Calculated properties

Formula	Symmetry	Method	Cell volume per atom [Å³ per atom]
ScNaNb2O7	C2	PET-OMat-S (machine-learned potential)	15.2
CsRbH2BrCl3	C2	r²SCAN50	29.4
Tl3ClBr2	Immm	DFT-HSE06	37.3
TaWMo3	Cm	EAM (force field)	16.1
BaPbMgF6	Cmcm	SevenNet-0 (machine-learned potential)	15.0
CaPt3Ga2	P6/mmm	DFT-PBEsol	17.5
Ba2TaS2Se2	I4/mmm	DFT-PBEsol	26.2
Ge3Si	Pmm2	r²SCAN+D3(BJ)	21.8
SnWMoS6	Cm	r²SCAN+D3(BJ)	19.6
Pt2AgSe3	P-3m1	B1WC	20.0
InGaS3	Cmc21	r²SCAN+D3(BJ)	22.2
IrFe8	I4/mmm	PET-OMat-S (machine-learned potential)	11.2